Simulation summary

BaGe₄O₉ (barium tetragermanate) in P321 (600 K) was studied in r2SCAN meta-GGA, where its a-axis lattice thermal conductivity equals 1.4 W/m-K, its phonon thermal conductivity along b equals 1.4 W/m-K and its c-axis lattice thermal conductivity equals 3.5 W/m-K. Within r2SCAN meta-GGA, V₂C (divanadium carbide) in P-3m1 (600 K) (remark: metallic, and in good metals electrons carry most of the heat; by r2SCAN, their part is 30 W/(m K) at 300 K; the lattice part leaves out scattering by electrons, so may be too high) is found to have a κ_ph of 62 W/m-K, a κ_lat without phonon-isotope scattering of 62 W/m-K, a polycrystalline lattice thermal conductivity (100 nm grain size) of 39 W/m-K, a thermal diffusivity of the lattice of 18 mm²/s, a heat capacity at constant volume (C_v) of 3.51 MJ/(m³ K) and a heat-capacity-weighted relative anharmonic linewidth (% of phonon frequency) of 0.69. Within r2SCAN meta-GGA, Ca₂MgTeO₆ in P2₁/c (600 K) is found to have a κ_ph of 3.2 W/m-K, a κ_lat without phonon-isotope scattering of 3.2 W/m-K, a polycrystalline lattice thermal conductivity (100 nm grain size) of 2.7 W/m-K, a thermal diffusivity of the lattice of 0.98 mm²/s, a heat capacity at constant volume (C_v) of 3.28 MJ/(m³ K) and a heat-capacity-weighted relative anharmonic linewidth (% of phonon frequency) of 4.4. Within r2SCAN+U, Mg₄NiO₅ in C2/m (600 K) is found to have an a-axis lattice thermal conductivity of 11 W/m-K, a phonon thermal conductivity along b of 14 W/m-K and a c-axis lattice thermal conductivity of 10 W/m-K. Within r2SCAN+rVV10, Mg2Al2S5 in P-3m1 (at 300 K) is found to have an a-axis lattice thermal conductivity of 15 W/m-K, a phonon thermal conductivity along b of 15 W/m-K and a c-axis lattice thermal conductivity of 1.5 W/m-K. Within r2SCAN meta-GGA, Ca₂PbO₄ (calcium orthoplumbate) in Pbam (600 K) is found to have an a-axis lattice thermal conductivity of 3.0 W/m-K, a phonon thermal conductivity along b of 3.1 W/m-K and a c-axis lattice thermal conductivity of 5.3 W/m-K. DyNiBi in F-43m (at 300 K) was studied in r2SCAN meta-GGA, where its κ_ph equals 10 W/m-K, its κ_lat without phonon-isotope scattering equals 11 W/m-K, its polycrystalline lattice thermal conductivity (100 nm grain size) equals 7.0 W/m-K, its thermal diffusivity of the lattice equals 5.8 mm²/s, its heat capacity at constant volume (C_v) equals 1.81 MJ/(m³ K) and its heat-capacity-weighted relative anharmonic linewidth (% of phonon frequency) equals 0.75. Within r2SCAN+U, Cu₂NiO₄ in C2/c (600 K) is found to have an a-axis lattice thermal conductivity of 3.5 W/m-K, a phonon thermal conductivity along b of 4.4 W/m-K and a c-axis lattice thermal conductivity of 3.6 W/m-K.